First-principles data

r²SCAN gives the zirconium copper antimonide Zr2CuSb3 (space group P-4m2, tetragonal) a superconducting temperature at other mu star (0.10) of 0.36 K and a superconducting temperature at other mu star (0.16) of 0.00 K.
r²SCAN gives delta-Cr a superconducting temperature at other mu star (0.10) of 0.00 K and a superconducting temperature at other mu star (0.16) of 0.00 K.
r²SCAN gives the strontium nickel germanide SrNiGe (space group Pnma, orthorhombic) a superconducting temperature at other mu star (0.10) of 0.14 K and a superconducting temperature at other mu star (0.16) of 0.00 K.
PBEsol with spin–orbit coupling gives YAuSn intermetallic (space group P6_3mc, hexagonal) a superconducting temperature at other mu star (0.10) of 0.00 K and a superconducting temperature at other mu star (0.16) of 0.00 K.
r²SCAN predicts that NiSb3 (space group Im-3) has a superconducting temperature at other mu star (0.10) of 0.73 K and a superconducting temperature at other mu star (0.16) of 0.13 K.
r²SCAN predicts that A15 Mo3Ge (space group Pm-3n) has a superconducting temperature at other mu star (0.10) of 2.3 K and a superconducting temperature at other mu star (0.16) of 0.57 K.
r²SCAN gives the strontium palladium arsenide SrPdAs (space group P6_3/mmc, hexagonal) a superconducting temperature at other mu star (0.10) of 1.7 K and a superconducting temperature at other mu star (0.16) of 0.56 K.
r²SCAN gives TaRu3 intermetallic (space group P-6m2, hexagonal) a superconducting temperature at other mu star (0.10) of 10 K and a superconducting temperature at other mu star (0.16) of 6.8 K.
r²SCAN gives MgIn3 (space group Pm-3m) a superconducting temperature at other mu star (0.10) of 1.7 K and a superconducting temperature at other mu star (0.16) of 0.66 K.
r²SCAN gives Ti2V3C4 (space group C2/m) a superconducting temperature at other mu star (0.10) of 1.9 K and a superconducting temperature at other mu star (0.16) of 0.30 K.
r²SCAN gives the calcium cobalt iridium silicide CaCoIrSi2 (space group I-4m2, tetragonal) a superconducting temperature at other mu star (0.10) of 0.00 K and a superconducting temperature at other mu star (0.16) of 0.00 K.
r²SCAN predicts that NaAg2 intermetallic (space group Fd-3m, cubic) has a superconducting temperature at other mu star (0.10) of 0.00 K and a superconducting temperature at other mu star (0.16) of 0.00 K.